First-principles data

hexagonal Zr₂Fe₃Al (P6₃/mmc) was studied in r2SCAN+rVV10, where its net spin moment equals 0.00 μB per atom. Within G0W0 with the Bethe-Salpeter equation (from r2SCAN), orthorhombic Ca₂NbO₄Cl (Pbcm) is found to have a computed G0W0+BSE optical gap of 5.68 eV, an energy of the lowest-lying direct excitonic state at the G₀W₀+BSE level of 5.76 eV and a computed electron–hole binding energy counted in the optical gap E_opt of 1.17 eV. Within r2SCAN meta-GGA, cubic Mo₃Fe₃C (Fd3̄m) is found to have a ΔHf of 0.00 eV atom⁻¹. tetragonal ordered Mg₀.₇₅Zn₀.₂₅Se (I4̄2m) was studied in r2SCAN+rVV10, where its computed min. direct gap equals 2.91 eV. Within r2SCAN, against HSE06's band edges, P replacing Si (P_Si) in quartz (SiO₂) (P3₂21) is found to have a donor ionization energy of 1.70 eV, an acceptor transition level relative to the valence band maximum of 6.08 eV and an energy separation between the deepest defect level and the nearest band edge of 1.70 eV. Ti4ZnAl5 (P4/m) was studied in r2SCAN meta-GGA, where its B0 equals 118 GPa. orthorhombic BiTaO₄ (Pnna) was studied in r2SCAN0, where its ΔHf equals -2.42 eV atom⁻¹. Within r2SCAN meta-GGA, a neutral Al-site vacancy (V_Al) in chalcopyrite AgAlTe₂ is found to have a ΔM_tot per vacancy of 2.45 μ_B. orthorhombic KCuO (Cmcm) was studied in an optimally tuned hybrid (PBE-based, with a spin-orbit correction), where its computed Eg^dir − Eg (optimally tuned hybrid) equals 0.01 eV. Within r2SCAN meta-GGA, the (101̄7) face of rhombohedral PbTi(BO₃)₂ (R3̄) is found to have a surface energy σ of 0.55 J/m^2. wolframite-type ScTaO₄ (P2/c) was studied in r2SCAN+rVV10, where its electron density-of-states effective mass equals 5.42 m_0, its DOS effective mass md* for holes equals 7.64 m_0, its smallest splitting between the lowest and next conduction bands near the conduction band minimum equals 0.00 eV, its lightest principal electron mass equals 2.02 m_0, its effective electron mass mn* in the direction of largest mass equals 2.76 m_0 and its abs(Ec↑ − Ec↓) equals 0.00 eV. NaLiNi2I2O12 (P2) was studied in r2SCAN+U+rVV10, where its mh* along the lightest direction equals 2.87 m_0, its hole effective mass in the heaviest direction equals 5.47 m_0, its energy separation between the VBM and the opposite-spin valence band edge equals 0.00 eV and its splitting between the top two valence bands at the VBM equals 0.15 eV. hexagonal LaRh₂Sn (P6₃/mmc) was studied in r2SCAN meta-GGA, where its density equals 9.10 g/cm^3, its formation energy ΔEcp relative to the most competing phases equals 39 meV atom⁻¹, its energy of cohesion equals 5.28 eV atom⁻¹ and its DOS at EF equals 0.56 per eV per atom. HfZr8Nb7C16 (P-1) was studied in r2SCAN meta-GGA, where its V/N equals 12.2 Å³/atom. The (001) face of orthorhombic NaYIrO₄ (Amm2) was studied in RPBE, where its RPBE-calculated oxygen adsorption energy ΔE_O* equals 2.904 eV, its RPBE adsorption energy of OOH equals 2.73 eV and its O adsorption energy minus OOH adsorption energy (RPBE) equals 0.17 eV. trigonal MnGe₂I₆ (P3̄1m) was studied in r2SCAN+U+rVV10, where its computed Eg (freestanding monolayer) equals 2.76 eV. NdCo4Ga (P6/mmm) was studied in r2SCAN meta-GGA, where its B0 equals 126 GPa. tetragonal ordered Mg₀.₆₈₇₅Cd₀.₂₅Zn₀.₀₆₂₅Te (I4̄2m) was studied in HSEsol, where its V/N equals 33.0 Å³/atom. Within r2SCAN meta-GGA, hexagonal Li₃LaPd₂ (P6/mmm) is found to have a net spin moment of 0.00 μB per atom. Within r2SCAN meta-GGA, orthorhombic Sr₃Au₄Ga₄ (Immm) is found to have a density of 8.47 g/cm^3, a formation energy ΔEcp relative to the most competing phases of 8 meV atom⁻¹, an energy of cohesion of 3.45 eV atom⁻¹ and a DOS at EF of 0.51 per eV per atom. Within r2SCAN meta-GGA, cubic Ni₂₁Ga₂B₆ (Fm3̄m) is found to have a V/N of 9.6 Å³/atom. Within r2SCAN+rVV10, Mg3In2Se6 (R-3m) is found to have a shear elastic modulus of 20 GPa and a Young's modulus of 52 GPa. tetragonal MgZr₈ (I4/mmm) was studied in r2SCAN meta-GGA, where its density equals 6.01 g/cm^3, its formation energy ΔEcp relative to the most competing phases equals 58 meV atom⁻¹, its energy of cohesion equals 5.20 eV atom⁻¹ and its DOS at EF equals 0.99 per eV per atom. tetragonal Rb₂MgSnTe₄ (I4̄2m) was studied in r2SCAN+rVV10, where its density equals 4.79 g/cm^3, its formation energy ΔEcp relative to the most competing phases equals -31 meV atom⁻¹ and its energy of cohesion equals 3.05 eV atom⁻¹. Within vdW-DF3-opt2, trigonal Pb₂Bi₂Te₅ (P3̄m1) is found to have a V/N of 34.5 Å³/atom. Within HSE06 hybrid DFT, orthorhombic K₃AuTe (Cmcm) is found to have a computed bandgap energy of 2.27 eV. The (112̄1) face of trigonal MoGaGe (P3₂12) was studied in r2SCAN meta-GGA, where its workfunction equals 4.51 eV. Within r2SCAN meta-GGA, orthorhombic Pt₃₁WS₃₂ (Imm2) is found to have a shear elastic modulus of 34 GPa and a Young's modulus of 95 GPa. Within r2SCAN meta-GGA, hexagonal Tm₅Si₃C (P6₃/mcm) is found to have a ΔHf of -0.76 eV atom⁻¹. α-ThSi2-type LaSi₂ (treated as non-magnetic) was studied in r2SCAN meta-GGA, where its V/N equals 21.9 Å³/atom. The (221) face of L12 ScIr₃ (Pm3̄m) was studied in r2SCAN meta-GGA, where its surface energy σ equals 2.32 J/m^2. The (001) face of orthorhombic Ba₂SiO₄ was studied in r2SCAN+rVV10, where its valence band maximum below the vacuum level equals 4.06 eV.